[optB86b-vdW] ordered RbLiMg0.5Zn0.5Se2 in C222: volume per atom = 25 Å³/atom
[PBEsol+SOC] CuPdEu2P2 in P-6m2, at the lattice parameters of Ca2PdCuP2: electronic DOS in a window of about ±0.2 eV centered on the Fermi energy = 1.906 states/eV per atom, largest local magnetic moment (spin contribution) = 6.421 Bohr magnetons, magnitude of the largest atomic orbital magnetic moment = 0.489 Bohr magnetons
[vdW-DF-cx] InCuCl4 in I-4: E_f = -1.0 eV atom⁻¹
[MACE-MPA-0 (machine-learned potential)] Cd5Hg3Se4Te4 in R3m: E_f = -0.4 eV atom⁻¹
[GFN1-xTB (tight binding)] Ga2In3B2As7 in R3m (remark: without LO-TO splitting): top zone-centre optical mode = 609 cm⁻¹
[GGA-PBEsol] K3H2F in P-3m1: frequency of the lowest Γ-point optical mode (negative values denote imaginary frequencies) = 73.72 cm⁻¹, ε∞ (isotropic average) = 2.542, long-wavelength index of refraction (isotropic average) = 1.594, Δn (ne − no) = -0.018
[r²SCAN] ordered Ba0.25Sr0.25Ca0.5I2 in Immm: effective mass of electrons = 0.60 m0
[SG4] RuMoVTi in F-43m: K0 = 236 GPa
[PET-OMat-S (machine-learned potential)] SnPb2MgSe4 in C2/m: frequency of the lowest Γ-point optical mode (negative values denote imaginary frequencies) = 44.34 cm⁻¹
[mBEEF] VW2Mo5 in I4/mmm: volume per atom = 15 Å³/atom
[r2SCAN+SOC] Zn5LaP in P4/mmm: E_f = 0.0 eV atom⁻¹
[HSE] CuLa2Ge in Fm-3m: electronic DOS in a window of about ±0.2 eV centered on the Fermi energy = 0.656 states/eV per atom, mean carrier speed at the Fermi energy = 3.209 10⁵ m/s, polycrystalline shear modulus in the Voigt-Reuss-Hill approximation = 26.15 GPa, Hill Young's modulus EH = 68.43 GPa, C11 = 91.54 GPa, C12 = 43.58 GPa
[GGA-PBEsol] Bi2Pd in Pa-3: E_f = -0.2 eV atom⁻¹
[r²SCAN] Pt2TaMg in P4/mmm: Debye characteristic temperature from elastic data = 323.7 K
[HSE] GaInZrY in P4mm, at the lattice parameters of ScZrInGa: electronic DOS in a window of about ±0.2 eV centered on the Fermi energy = 0.622 states/eV per atom
[PBEsol+D3(BJ)] ordered Mg0.5Zn0.5O in R-3m: volume per atom = 9 Å³/atom
[HSE] W2HfN in Cmmm (remark: without LO-TO splitting): top zone-centre optical mode = 602 cm⁻¹
[r2SCAN+rVV10] Al5Ni in C2/m: electronic DOS in a window of about ±0.2 eV centered on the Fermi energy = 0.363 states/eV per atom, Drude ħω_p (rms average over x, y and z) = 7.534 eV, (ρλ)_avg over directions = 8.941 10⁻¹⁶ Ω m²
[HSE] Pd2Mg3Ca2 in C2/m, +2% isotropic strain within the (001) plane: electronic DOS in a window of about ±0.2 eV centered on the Fermi energy = 0.415 states/eV per atom, ΔE vs. the undeformed cell = 3.591 meV/atom, average in-plane normal stress (+ tensile, − compressive) = 1.277 GPa
[HSE12s] SnPtGe in F-43m: computed bandgap = 0.0 eV
[BEEF-vdW] orthorhombic copper germanium selenide, +0.5% isotropic strain within the (001) plane: electronic DOS in a window of about ±0.2 eV centered on the Fermi energy = 0.186 states/eV per atom, ΔE vs. the undeformed cell = 0.211 meV/atom, average in-plane normal stress (+ tensile, − compressive) = 0.310 GPa
[SOGGA11] Cd2CaCs2Te4 in C2/m: harmonic mean of the directional hole effective masses = 1.225 m0
[MS2] scandium dioxide in C2/m (remark: doubtful: it includes the strain energy of another functional's geometry): E_f = -3.1 eV atom⁻¹
[r²SCAN] AuB3 in P-6m2: volume per atom = 9 Å³/atom
[SevenNet-0 (machine-learned potential)] zinc diphosphide in Pna21: Debye characteristic temperature from elastic data = 247.0 K; vs measured: ZnP2 (α, P41212): Debye temperature 465 K
[r²SCAN] VAgBaKSe4 in I-4: ρ = 4.637 g cm⁻³, mean NN distance = 2.624 Å, length of lattice vector a = 7.627 Å, unit-cell edge length c = 8.016 Å, average K-site bond length (4 nearest neighbors) = 3.138 Å
[OFR2] In2Hg2Sr in I4/mmm: electronic DOS in a window of about ±0.2 eV centered on the Fermi energy = 0.365 states/eV per atom
[r2SCAN+D3(BJ)-ATM] Mg2Ta2O7 in Fd-3m: harmonic mean of the directional hole effective masses = 1.647 m0
[GGA-PBEsol] ordered Mg0.5Hg0.5Se in P21/m: computed direct gap Eg,dir = 0.522 eV
[PBEsol+DMFT] L12 Pt3Fe, uniaxial [110] strain of +1.5% (remark: not the ground state): long-time d-shell moment in the paramagnet (maximum over sites) = 2.919 Bohr magnetons, maximum short-time (τ = 0) d-shell moment = 3.055 Bohr magnetons
[r²SCAN] Mo5Ti3 in Im-3m: volume per atom = 16 Å³/atom
[r²SCAN] Nb2Pd in Fmmm, +1% biaxial strain in the (100) plane, other dimensions held: computed bandgap = 0.0 eV